Computed values

Compound	Space group	Case	Functional	Ionization energy [eV]
KAuSe (010)	Cmcm, No. 63	slab thickness = 8.1 Å	r²SCAN	4.66
KCrS2 (11-20)	P-3m1, No. 164	slab thickness = 7.2 Å	mBEEF	3.95
Mg6SSe5	C2/m	(010) surface, 11.5 Å film	GGA-PBEsol	5.02
CdSnS2	P63mc	(11-20) surface, 10.2 Å film	HISS	5.92
SiTe	Cmc21	sheet, 3 layers	rVV10	4.58
Bi2Te3	-	sheet	MS1	5.34
ordered Hf0.5Zr0.5O2 (010)	Pc, No. 7	slab thickness = 10.1 Å	GGA-PBEsol	7.10
η-UO3 (100)	-	slab thickness = 5.2 Å	GGA-PBEsol	7.80
ordered Mg0.4Cd0.2Zn0.4Se (11-20)	R3m, No. 160	slab thickness = 6.2 Å	r²SCAN	5.98
BeAg2SnSe4 (100)	I-4, No. 82	slab thickness = 8.8 Å	r²SCAN+rVV10	5.12
Y2Ge3N4O3	-	(100) thin film, thickness t ≈ 8 Å (ordered-cell indices)	MS-B86bl	4.52
SrGeSe3 (001)	C2/m, No. 12	slab thickness = 14.1 Å	r²SCAN	5.21